Simulation summary

Calculations on a Ga atom (neighbours O at 1.82, 1.85, 1.86 and 1.87 Å; nearest metal Ga at 3.05 Å; 5.21 Å from the defect) at an O vacancy holding one H (charge 0; as H on metal; the missing O was bonded to 4 Ga; nearest metals Ga at 1.7 Å, Ga at 2.2 Å, Ga at 2.2 Å, Ga at 2.3 Å and Ga at 3.4 Å) in a-Ga2O3 with r2SCAN meta-GGA (remark: not checked against measurements; a learned potential made the glass; this method's Ga and In couplings were 30 to 70% too small in two measured radicals; the isotropic part lacks core polarization; this form is never the stable one in HSE06) yield an isotropic average Tr(A)/3 of the ⁶⁹Ga hyperfine tensor of 100 MHz, a smallest-magnitude ⁶⁹Ga A-tensor principal value of 98.0 MHz, an intermediate-magnitude principal value of the ⁶⁹Ga hyperfine tensor of 98.0 MHz and a ⁶⁹Ga hyperfine tensor eigenvalue of greatest magnitude of 103 MHz. Calculations on a Ga atom (neighbours O at 1.83, 1.84, 1.86 and 1.87 Å; nearest metal Ga at 3.06 Å; 2.59 Å from the defect) at interstitial H (charge 0; as unbonded H; nearest metals Zn at 2.4 Å, Ga at 2.6 Å, Ga at 2.7 Å, Ga at 2.7 Å and Ga at 2.8 Å) in amorphous ternary oxide containing gallium and zinc in a mole ratio of 5 to 1 with HSE06 on r2SCAN geometries (remark: a learned potential made the glass; this method's Ga and In couplings were 30 to 70% too small in two measured radicals; the isotropic part lacks core polarization; this form is never the stable one in HSE06) yield an isotropic average Tr(A)/3 of the ⁶⁹Ga hyperfine tensor of -40.9 MHz, a smallest-magnitude ⁶⁹Ga A-tensor principal value of -39.2 MHz, an intermediate-magnitude principal value of the ⁶⁹Ga hyperfine tensor of -41.5 MHz and a ⁶⁹Ga hyperfine tensor eigenvalue of greatest magnitude of -42.1 MHz.